DFT results

crystal, space group, system, functional, result
rhombohedral PbSiCS, No. 160, "2D slab, 2 layers", PBEsol+D3, calculated smallest valence-to-conduction band gap at the same k-point 0.314 eV
trigonal Co2Cu(11-20) surface, No. 164, 6.2 Å film, MACE-MPA-0 (machine-learned potential), surface energy per unit area 2.16 J/m^2